Benchmark for CuAl2 (I4/mmm)

Lattice constant a. Calculations give 2.747 Å with DFT-r2SCAN, 2.729 Å with PBE+D3(BJ), 2.774 Å with DFT-PBE and 2.762 Å with DFT-PBEsol. In the lab it is 4.04 Å (θ').

Lattice constant c. Calculations give 11.5 Å with DFT-PBE, 11.19 Å with PBE+D3(BJ), 11.13 Å with DFT-r2SCAN and 11.22 Å with DFT-PBEsol. Measurements give 5.8 Å (θ').